Formula, System, Functional, Remark, "Adsorption energy for molecular (undissociated) adsorption, negative if favourable [eV]"
bare W(110), "tetrakis(dimethylamido)hafnium adsorbed on a full inhibitor layer of butylamine (bound by BuNH2 → C4H10N* + ½ H2; 6.1 per nm²), 1.48 nm² cell", rev-vdW-DF2//r2SCAN+rVV10, not checked against measurements, -0.51
a-SiO2 (4.1 OH/nm²), "HfCl4 adsorbed on a full inhibitor layer of dichlorodimethylsilane (bound by SiMe2Cl2 + H* → SiC2H6Cl* + HCl; 2.8 per nm²), less one molecule per cell,, lateral cell area: 1.45 nm²", optB88-vdW//r2SCAN+rVV10, not checked against measurements; one patch of a glass that a learned potential made; the slab has a lower form, -0.96
a-Al2O3 (7.2 OH/nm²), "Mo(CO)6 adsorbed on a full inhibitor layer of trichloro(propyl)silane (bound by Si(nPr)Cl3 + H* → SiC3H7Cl2* + HCl; 2.7 per nm²), less one molecule per cell,, lateral cell area: 1.11 nm²", ωB97M-V//r2SCAN+rVV10, not checked against measurements; one patch of a glass that a learned potential made; the slab has a lower form, -0.90
bare Mo(110) surface, "Mo(CO)6 adsorbed on a full inhibitor layer of (dimethylamino)trimethylsilane (bound by SiMe3(NMe2) → SiC5H14N* + ½ H2; 2.0 per nm²), lateral cell area: 1.54 nm²", r2SCAN+rVV10, not checked against measurements; it binds more strongly between the inhibitors; its electronic state is in doubt, -0.33
bare TiN(100), "tetrakis(dimethylamido)zirconium adsorbed on a full inhibitor layer of acetylacetone (enol) (bound by Hacac → C5H7O2* + ½ H2; 3.4 per nm²), 1.78 nm² cell", rev-vdW-DF2//r2SCAN+rVV10, not checked against measurements; its electronic state is in doubt, -0.60
bare Cu(111) surface, "FC6H4NH2 adsorbed, lateral cell area: 0.88 nm²", rev-vdW-DF2//r2SCAN+rVV10, this method missed its lab check on desorption, -0.88
bare Ru(0001), "tetrakis(ethylmethylamido)hafnium adsorbed on a full inhibitor layer of butylphosphonic acid (bound by BuPO3H2 → PC4H10O3* + ½ H2; 5.7 per nm²), less one molecule per cell,, 1.57 nm² cell", rev-vdW-DF2//r2SCAN+rVV10, not checked against measurements; the reference layer relaxed to a lower form, -0.61
β-Si3N4(0001) with 6.0 OH and 6.0 NH per nm², "(cyclopentadienyl)trimethoxohafnium adsorbed, 1.50 nm² cell", rev-vdW-DF2//r2SCAN+rVV10, not checked against measurements; the slab has a lower form, -1.02
a-HfO2 (6.7 OH/nm²), "tricarbonyl(trimethylenemethane)ruthenium adsorbed on a full inhibitor layer of acetylacetone (enol) (bound by Hacac + OH* → C5H7O2* + H2O; 3.3 per nm²), lateral cell area: 1.19 nm²", r2SCAN+rVV10, not checked against measurements; one patch of a glass that a learned potential made, -0.55
"model native oxide of Mo: a-MoO3, 4.1 OH nm⁻²", "MoO2Cl2 adsorbed on a full inhibitor layer of 3-hexyne (bound by hexyne + H* → C6H11*; 2.7 per nm²), lateral cell area: 1.46 nm²", optB88-vdW//r2SCAN+rVV10, not checked against measurements; one patch of a glass that a learned potential made, -0.78
AlN(0001) with 75% of the surface Al atoms bearing NH2 and 25% bearing NH3, "dicarbonyl(methylcyclopentadienyl)(nitrosyl)molybdenum adsorbed, lateral cell area: 1.00 nm²", HSE06-D3(BJ)//r2SCAN+rVV10, not checked against measurements; the polar slab has an unscreened field, -0.74